DFT results

With DFT (r2SCAN), we obtain for vanadium mononitride (space group Fm-3m) (in tension along [111], other stresses relaxed) (remark: in r2SCAN the structure is unstable, or nearly so, even before it's strained) a length of the most stretched V–N bond at 27.5% tensile strain of 2.168 Å, a length of the most stretched V–N bond at 30% tensile strain of 2.184 Å, a length of the most stretched V–N bond at 32.5% tensile strain of 2.200 Å, a length of the most stretched V–N bond at 35% tensile strain of 2.219 Å, a length of the most stretched V–N bond at 37.5% tensile strain of 2.238 Å and a length of the most stretched V–N bond at 40% tensile strain of 2.257 Å.